DFT results

| Formula | Space group | Theory | Result |
|---|---|---|---|
| Ag21Al2Sn | Immm | DFT-PBEsol | mean distance from Sn to its 12 nearest neighbours 2.922 Å |
| Pd6Cu6In2Sn | C2/m | DFT-r2SCAN | mean distance from Sn to its 12 nearest neighbours 2.763 Å; mean distance from In to its 12 nearest neighbours 2.768 Å |